{"compound": "monoclinic Co-Al compound Co7Al3", "space_group": "C2/m, no. 12", "method": "r2SCAN meta-GGA", "B0 [GPa]": 178}
{"compound": "monoclinic tantalum cobalt silicide TaCoSi", "space_group": "P2_1/m, no. 11", "method": "r2SCAN meta-GGA", "ħω_p (intraband, unscreened) [eV]": 1.64, "lowest of the three principal unscreened plasma energies [eV]": 1.07, "lowest plasmon excitation energy [eV]": 21.90, "solar absorptance of an opaque sample [%]": 45, "visible light transmission (VLT) through a 10 nm film [%]": 18, "width of the hyperbolic region [eV]": 0.00}
{"compound": "orthorhombic Ti5Ge2Si2", "space_group": "Cmce, no. 64", "method": "r2SCAN meta-GGA", "remark": "elastically unstable", "elastic stiffness C44 [GPa]": 67.0, "elastic stiffness C55 [GPa]": 67.7, "elastic stiffness C66 [GPa]": -41.4}
{"compound": "rhombohedral Sc-Zr-Pd compound Sc3ZrPd4", "space_group": "R-3m, no. 166", "method": "r2SCAN meta-GGA", "V/N [Å3/atom]": 18.2}